Simulation summary

r2SCAN+rVV10 gives NaTcH2Cl8 (C2/m) a ΔH<sub>f</sub> of -1.0 eV atom⁻¹.

r2SCAN predicts that NaLaOsO<sub>6</sub> (P312) has a ΔH<sub>f</sub> of -1.9 eV atom⁻¹.

r2SCAN+U gives Nd<sub>2</sub>Cu<sub>2</sub>O<sub>5</sub> (Pbam) a ΔH<sub>f</sub> of -2.4 eV atom⁻¹.

r2SCAN predicts that TaW<sub>3</sub> (Immm) has a ΔH<sub>f</sub> of -0.1 eV atom⁻¹.

r2SCAN+rVV10 gives Na<sub>3</sub>CePu<sub>2</sub>Se<sub>6</sub> (C2/m) a ΔH<sub>f</sub> of -1.8 eV atom⁻¹.

r2SCAN+rVV10 predicts that CaLaBiTe (R3m) has a ΔH<sub>f</sub> of -1.5 eV atom⁻¹.

r2SCAN predicts that LaPd<sub>2</sub>Ga<sub>2</sub> (P4/nmm) has a ΔH<sub>f</sub> of -0.9 eV atom⁻¹.

r2SCAN+U gives V(SO4)2 (P1) a ΔH<sub>f</sub> of -1.7 eV atom⁻¹.

r2SCAN+rVV10 gives GeSeS (Pmm2) a ΔH<sub>f</sub> of -0.3 eV atom⁻¹.

r2SCAN+U+rVV10 gives FeF<sub>2</sub>·2H<sub>2</sub>O (C2/m) a ΔH<sub>f</sub> of -1.6 eV atom⁻¹.

r2SCAN+rVV10 gives C<sub>15</sub>H<sub>12</sub>BrNO<sub>2</sub>S (P-1) a ΔH<sub>f</sub> of -0.1 eV atom⁻¹.

r2SCAN predicts that MgFe<sub>2</sub>NiC (P4/mmm) has a ΔH<sub>f</sub> of 0.0 eV atom⁻¹.

r2SCAN predicts that V<sub>2</sub>WCr (F-43m) has a ΔH<sub>f</sub> of 0.0 eV atom⁻¹.

r2SCAN predicts that Hf<sub>2</sub>S (P-3m1) has a ΔH<sub>f</sub> of -1.1 eV atom⁻¹.

r2SCAN+U gives FrCuNiF<sub>6</sub> (Imma) a ΔH<sub>f</sub> of -2.3 eV atom⁻¹.

r2SCAN predicts that LiNiN (Pmc21) has a ΔH<sub>f</sub> of -0.1 eV atom⁻¹.